Calculated properties

[r2SCAN+rVV10//rev-vdW-DF2] CH3NCH2* on Al-terminated Al3Ta(110) precovered with 17.2 Al*/nm², supercell area of 1.4 nm² (remark: the same calculation in rev-vdW-DF2 missed its lab check on clean surfaces; the surface itself rearranges): E_ads (negative if bound) = -1.76 eV, shift in adsorption energy vs. the clean surface (positive if weaker) = -0.10 eV
[r2SCAN+rVV10//rev-vdW-DF2] NO adsorbed on Al/Cu-terminated θ-CuAl2(101) (remark: the same calculation in rev-vdW-DF2 missed its lab check): E_ads (negative if bound) = -3.08 eV, formation energy relative to NH3(g), H2O(g) and H2(g) = 1.38 eV
[r2SCAN+rVV10//rev-vdW-DF2] AlCpCl2 adsorbed on Al/Ru-terminated RuAl(110) (remark: the same calculation in rev-vdW-DF2 missed its lab check; an adsorbate's ring lies on the surface, and has nearly left its metal; the slab's lower magnetic state isn't used): E_ads (negative if bound) = -3.71 eV, energy of formation from Al(s), CH4(g), HCl(g) and H2(g) = 0.50 eV
[ωB97M-V//r2SCAN+rVV10] AlEt3 adsorbed on fluorinated bixbyite Y2O3(111), with 3.1 bridging F per nm², molecularly adsorbed at 0.52 per nm² (remark: not checked against measurements; counts from the monomer, though the vapour can be largely dimers): adsorption energy E_ads (negative = exothermic) = -2.76 eV
[rev-vdW-DF2//r2SCAN+rVV10] SiH2(NHtBu)2 adsorbed on bare GaAs(110), molecularly adsorbed at 0.55 per nm² (remark: the same calculation in r2SCAN+rVV10 missed its lab check): adsorption energy E_ads (negative = exothermic) = -0.98 eV
[rev-vdW-DF2//r2SCAN+rVV10] WF6 adsorption on fluorinated bixbyite In2O3(111), F coverage 10.1 nm⁻², molecularly adsorbed at 0.56 per nm² (remark: not checked against measurements; one of several forms of this termination; a bond of the surface opens): adsorption energy E_ads (negative = exothermic) = -0.58 eV
[optB88-vdW//rev-vdW-DF2] SiClF3 adsorbed on the F-precovered (9.6 nm⁻²), Si-terminated (112) surface of tetragonal WSi2, supercell area of 1.24 nm² (remark: the same calculation in rev-vdW-DF2 missed its lab check on clean surfaces; the surface itself rearranges; may include a further rebuilding of the surface): E_ads (negative if bound) = -0.51 eV, shift in adsorption energy vs. the clean surface (positive if weaker) = -0.15 eV
[RPBE//rev-vdW-DF2] chd adsorbed on Rh(111) precovered with 11.9 H per nm², 1.01 nm² cell, chd: 1,3-cyclohexadiene (remark: the same calculation in rev-vdW-DF2 missed its lab check on clean surfaces): E_ads (negative if bound) = -0.18 eV, shift in adsorption energy vs. the clean surface (positive if weaker) = 0.52 eV
[optB88-vdW//rev-vdW-DF2] AlI3 on Al3Sc(111) (Al/Sc termination) precovered by N,N′-dimethylacetamidinate at 2.5 per nm², 2.03 nm² cell, Me-amd: N,N'-dimethylacetamidinate (remark: the same calculation in rev-vdW-DF2 missed its lab check on clean surfaces; an adsorbed state may be short-lived; it may split as it lands): E_ads (negative if bound) = -2.17 eV
[rev-vdW-DF2//r2SCAN+rVV10] NH2 adsorbed on bare β-Si3N4(10-10), coverage 0.76 per nm², intact (remark: not checked against measurements; a bond of the surface opens): adsorption energy E_ads (negative = exothermic) = -4.79 eV
[rev-vdW-DF2] SiH2Cl2 on Si-terminated C54 TiSi2(111) with preadsorbed C6H6 (1.7 nm⁻²), supercell area of 1.82 nm² (remark: this method missed its lab check on clean surfaces; it may split as it lands): E_ads (negative if bound) = -0.71 eV
[r2SCAN+rVV10] W(NtBu)2(NMe2)2 adsorbed on fluorinated rutile SnO2(110), with 4.7 terminal F and 4.7 bridging F per nm², molecularly adsorbed at 0.58 per nm² (remark: not checked against measurements; the gap nearly closes, so it's sensitive to the cell and method; depends on the slab's thickness): adsorption energy E_ads (negative = exothermic) = -1.88 eV
[optB88-vdW//rev-vdW-DF2] HI adsorbed on Mo(110) precovered with 1.1 PhMe per nm², supercell area of 1.75 nm² (remark: the same calculation in rev-vdW-DF2 missed its lab check on clean surfaces): E_ads (negative if bound) = -0.84 eV
[RPBE//rev-vdW-DF2] additional Cl atom adsorbed on the Si-terminated (111) surface of NiSi2 carrying 5.2 preadsorbed Cl per nm², supercell area of 1.15 nm² (remark: the same calculation in rev-vdW-DF2 missed its lab check on clean surfaces): E_ads (negative if bound) = -2.88 eV, shift in adsorption energy vs. the clean surface (positive if weaker) = 0.34 eV
[vdW-DF2] B2H6 adsorbed on bare Pd(111), coverage 0.95 per nm², intact (remark: the same calculation in r2SCAN+rVV10 missed its lab check; at best metastable, as a reacted form is lower in r2SCAN+rVV10): adsorption energy E_ads (negative = exothermic) = -0.31 eV
[HSE06-D3//r2SCAN+rVV10] SiH3(NMe2) adsorbed on Ge(110), with one H on each top Ge atom, molecularly adsorbed at 0.74 per nm² (remark: not checked against measurements): adsorption energy E_ads (negative = exothermic) = -0.44 eV
[optB88-vdW//rev-vdW-DF2] SiCl3CH3 adsorbed on the (010) surface of NiSi with mixed Ni/Si termination (lattice parameters b < a < c) (remark: the same calculation in rev-vdW-DF2 missed its lab check): E_ads (negative if bound) = -0.53 eV, formation energy relative to CH4(g), SiH4(g), HCl(g) and H2(g) = -2.99 eV
[RPBE//rev-vdW-DF2] atomic Cl adsorbed on Ru/Si-terminated CsCl-type RuSi(110) precovered with 14.4 F per nm², supercell area of 0.97 nm² (remark: the same calculation in rev-vdW-DF2 missed its lab check on clean surfaces; the surface itself rearranges; the layer rearranges into a lower form than its reference; an adsorbed state may be short-lived; the layer has a lower arrangement that the search missed; the search may have missed a lower arrangement of the layer; may include a further rebuilding of the surface; the layer is metastable): E_ads (negative if bound) = -1.14 eV
[r2SCAN+rVV10//rev-vdW-DF2] Al(CH3CH(CH2)CH3)2(dmap) adsorbed on Al/Cu-terminated η2-CuAl(001) (axes b < c < a), dmap: 1-dimethylamino-2-propoxide (remark: the same calculation in rev-vdW-DF2 missed its lab check): E_ads (negative if bound) = -2.52 eV, E_form (ref. Al(s), CH4(g), H2O(g), NH3(g), H2(g)) = 6.68 eV
[rev-vdW-DF2] cyclo[CH2CH2CH2CHCH](ads) on NiAl(100), Al-terminated (remark: this method missed its lab check): E_ads (negative if bound) = -1.81 eV, formation energy w.r.t. CH4(g) + H2(g) = 3.00 eV
[optB88-vdW//rev-vdW-DF2] SiI2 adsorbed on Si-terminated Mo3Si(110) precovered with 11.8 Si per nm², 1.35 nm² cell (remark: the same calculation in rev-vdW-DF2 missed its lab check on clean surfaces; the surface itself rearranges; an adsorbed state may be short-lived): E_ads (negative if bound) = -2.33 eV, shift in adsorption energy vs. the clean surface (positive if weaker) = 0.56 eV
[HSE06-D3//r2SCAN+rVV10] SiMe3Cl adsorbed on bare amorphous HfO2, molecularly adsorbed at 0.84 per nm² (remark: not checked against measurements; one small patch, and a learned potential made the glass; at best metastable, as a reacted form is lower in r2SCAN+rVV10): adsorption energy E_ads (negative = exothermic) = -1.22 eV
[RPBE//rev-vdW-DF2] Co(CO)3(NO) adsorbed on (110)-oriented, Al/Co-terminated CoAl after prior adsorption of 3.3 C2H5 per nm², supercell area of 0.91 nm² (remark: the same calculation in rev-vdW-DF2 missed its lab check on clean surfaces): E_ads (negative if bound) = -1.03 eV
[rev-vdW-DF2//r2SCAN+rVV10] HNMe2 adsorbed on α-cristobalite SiO2(101) with 4.9 Si-H per nm², coverage 0.61 per nm², intact (remark: not checked against measurements): adsorption energy E_ads (negative = exothermic) = -0.37 eV
[optB88-vdW//rev-vdW-DF2] c-CH(SiH3)CHCHCHCH adsorbed on HfSi(210) with Si termination (cell axes b < c < a) (remark: the same calculation in rev-vdW-DF2 missed its lab check): E_ads (negative if bound) = -1.88 eV, formation energy relative to SiH4(g), CH4(g) and H2(g) = 4.09 eV
[HSE06-D3//r2SCAN+rVV10] Si(OEt)4 adsorbed on hydroxylated wurtzite ZnO(0001), with 5.6 bridging OH per nm², molecularly adsorbed at 0.92 per nm² (remark: not checked against measurements; the slab has an unscreened polarization field; a bond of the surface opens): adsorption energy E_ads (negative = exothermic) = -2.19 eV
[optB88-vdW//rev-vdW-DF2] N2 adsorbed on Ru(10-15) with a precoverage of 8.9 NH nm⁻², supercell area of 1.35 nm² (remark: the same calculation in rev-vdW-DF2 missed its lab check on clean surfaces): E_ads (negative if bound) = -0.16 eV, shift in adsorption energy vs. the clean surface (positive if weaker) = 0.74 eV
[rev-vdW-DF2//r2SCAN+rVV10] Hf(NEtMe)4 adsorbed on Si(111), with one Cl on each top Si atom, molecularly adsorbed at 0.65 per nm² (remark: not checked against measurements; the gap nearly closes, so it's sensitive to the cell and method): adsorption energy E_ads (negative = exothermic) = -0.63 eV
[r2SCAN+rVV10] dicobalt hexacarbonyl tert-butylacetylene adsorbed on fluorinated rutile TiO2(110), with 5.2 terminal F and 5.2 bridging F per nm², molecularly adsorbed at 0.65 per nm² (remark: not checked against measurements; the gap nearly closes, so it's sensitive to the cell and method; depends on the slab's thickness; the surface is metastable, as it has a lower form): adsorption energy E_ads (negative = exothermic) = -1.00 eV
[RPBE-D3//r2SCAN+rVV10] O3 adsorbed on hydroxylated α-Al2O3(1-102), with 4.1 terminal OH and 4.1 bridging OH per nm², coverage 0.82 per nm², intact (remark: not checked against measurements): adsorption energy E_ads (negative = exothermic) = -0.68 eV
[r2SCAN+rVV10] ZrCl4/GaP(110) adsorption system with a bare substrate, molecularly adsorbed at 0.80 per nm² (remark: this method missed its lab check): adsorption energy E_ads (negative = exothermic) = -1.52 eV
[RPBE//rev-vdW-DF2] atomic I adsorbed on Si-terminated IrSi(011) (axes b < a < c) precovered with 8.9 I per nm², 1.57 nm² cell (remark: the same calculation in rev-vdW-DF2 missed its lab check on clean surfaces; the layer rearranges into a higher form than its reference, and a lower one may exist): E_ads (negative if bound) = -0.05 eV, shift in adsorption energy vs. the clean surface (positive if weaker) = 2.10 eV